r2SCAN+rVV10 predicts that C12H15N3S in P-1 has a volume of 9.1 A^3/atom.

r²SCAN predicts that Ti4AlC2As in P-6m2 has a formation enthalpy of -0.88 eV per atom.

r²SCAN predicts that CaTiO3 in R-3c has a m_n* parallel to the (001) plane of 0.89 mₑ and a c-axis electron effective mass of 0.81 mₑ.

HSE gives Ca2CoWO6 in R3 a maximum magnitude of the atomic-sphere moment μ(Co) of 2.61 μ_B.

r²SCAN predicts that YSc3In4 in Pmma has a minimum Sc–In interatomic distance of 3.12 Å and a minimum Y–In interatomic distance of 3.20 Å.

r²SCAN gives YFe2GeSi in I4mm a minimum Fe–Si interatomic distance of 2.39 Å, a minimum Ge–Si interatomic distance of 2.44 Å and a minimum Y–Si interatomic distance of 3.00 Å.

r2SCAN+U shifted to the HSE06 gap predicts that Mn3O2F4 in P-1 has a n(0) of 2.20, an ε_∞ of 4.84, an index of refraction at 589 nm of 2.52, a long-wavelength birefringence of 0.371, a birefringence value (Δn) at λ = 589 nm of 0.242 and a photon energy at which the direct absorption coefficient reaches 1 μm⁻¹ of 1.52 eV.

r2SCAN+rVV10 gives Na4Si2Te5 in P-1 a mean net atomic charge of Na from Bader analysis of 0.85 e, a mean net atomic charge of Si from Bader analysis of 0.74 e and a mean net atomic charge of Te from Bader analysis of -0.97 e.

r²SCAN gives HfMn3Rh4 in Im-3m a L* of 75, an a* of 2, a b* coordinate in CIELAB colour space of 0.00 and a colour coordinate C* (CIELAB) of 2.

r2SCAN+rVV10 predicts that CsCoNpS3 in Cmcm has a number of electrons in occupied 5p states per Cs atom of 6.0, a mean energy of the filled cesium 5p states measured from the valence band edge of -8.94 eV, a number of electrons in occupied 3d states per Co atom of 7.6, a mean energy of the filled cobalt 3d states measured from the valence band edge of -2.23 eV, a number of electrons in occupied 6d states per Np atom of 2.4 and a number of electrons in occupied 5f states per Np atom of 4.0.

r2SCAN+rVV10 gives NH4H2PO2 in Cmme a mean Bader basin volume V_Bader of N of 15.6 Å³, a mean Bader basin volume V_Bader of H of 4.3 Å³, a mean Bader basin volume V_Bader of P of 4.6 Å³ and a mean Bader basin volume V_Bader of O of 17.3 Å³.

r2SCAN+rVV10 gives Na3Sr2EuBiP2 in Amm2 a mean Bader basin volume V_Bader of Na of 9.6 Å³, a mean Bader basin volume V_Bader of Sr of 21.9 Å³, a mean Bader basin volume V_Bader of Eu of 24.4 Å³, a mean Bader basin volume V_Bader of Bi of 58.3 Å³ and a mean Bader basin volume V_Bader of P of 43.6 Å³.